Computed values

We ran transition-state theory on r2SCAN+rVV10 on the reaction [C2H2N3]* + HfCp(NMe2)3 → NMe2* + [C2H2N3]Hf(C5H5)(NMe2)2* (HfCp(NMe2)3 = (cyclopentadienyl)tris(dimethylamido)hafnium) at a full inhibitor layer of 1,2,4-triazole (bound by triazole + OH* → C2H2N3* + H2O; 4.2 per nm²) on OH-terminated amorphous HfO$_2$ (6.7 OH nm⁻²) (surface cell area 1.19 nm², p = 10 Pa) (remark: not checked against measurements; an unconfirmed saddle; one patch of a glass that a learned potential made; with estimated vibrations) and found that its Arrhenius activation energy of the surface reaction starting from the adsorbed state at 250 °C is 2.02 eV, its log10 of the frequency factor for reaction of the adsorbed molecule in s⁻¹ at 250 °C is 13.1, its lg(k/s⁻¹) for the reaction starting from the adsorbed state, 250 °C is -6.3, its log10 of the rate constant of the reverse reaction in s⁻¹ at 250 °C is -1.8 and its log10 of the site-normalized forward reaction rate in s⁻¹ at 250 °C, treating the reaction as irreversible is -17.4.
When the reaction [C6H5O3P]H* + Ru(EtCp)2 → [C6H5O3P]Ru(EtCp)* + EtCpH (Ru(EtCp)2 = bis(ethylcyclopentadienyl)ruthenium) at a full inhibitor layer of phenylphosphonic acid (bound by PhPO3H2 + OH* → PC6H6O3* + H2O; 3.4 per nm²) on OH-terminated amorphous SiO$_2$ (4.1 OH nm⁻²) (surface cell area 1.45 nm², p = 10 Pa) is calculated with transition-state theory on optB88-vdW//r2SCAN+rVV10 (remark: not checked against measurements; from a constrained structure, not a true saddle; one patch of a glass that a learned potential made; the slab has a lower form; with estimated vibrations), the Arrhenius activation energy of the surface reaction starting from the adsorbed state at 250 °C is 2.12 eV, the lg(k/s⁻¹) for the reaction starting from the adsorbed state, 250 °C is -9.3, the log10 of the rate constant of the reverse reaction in s⁻¹ at 250 °C is 1.8 and the log10 of the reactive sticking coefficient at 250 °C is -20.2.
When the reaction HfCl4 → HfCl3* + Cl* at a full inhibitor layer of octylphosphonic acid (bound by OctPO3H2 → PC8H18O3* + ½ H2; 5.4 per nm²) on bare W(110) slab (surface cell area 1.48 nm², p = 10 Pa) is calculated with transition-state theory on optB88-vdW//r2SCAN+rVV10 (remark: not checked against measurements; a higher saddle may lie on the way; from a constrained structure, not a true saddle; includes a rearrangement of the surface; the inhibitors move aside, over an unknown barrier; with estimated vibrations), the Arrhenius activation energy of the surface reaction starting from the adsorbed state at 250 °C is 2.57 eV, the lg(k/s⁻¹) for the reaction starting from the adsorbed state, 250 °C is -13.5 and the log10 of the reactive sticking coefficient at 250 °C is -24.8.
When the reaction RuCpEt(CO)2 → Ru(C5H5)(CO)2* + Et* (RuCpEt(CO)2 = dicarbonyl(cyclopentadienyl)(ethyl)ruthenium) on clean (100) surface of TiN (surface cell area 1.16 nm², p = 10 Pa) is calculated with transition-state theory on r2SCAN+rVV10 (remark: this method missed its lab check on sticking probabilities; a structure isn't fully relaxed), the Arrhenius activation energy of the surface reaction starting from the adsorbed state at 250 °C is 1.43 eV, the log10 of the frequency factor for reaction of the adsorbed molecule in s⁻¹ at 250 °C is 15.3, the lg(k/s⁻¹) for the reaction starting from the adsorbed state, 250 °C is 1.5, the log10 of the rate constant of the reverse reaction in s⁻¹ at 250 °C is -6.0 and the log10 of the reactive sticking coefficient at 250 °C is -1.4.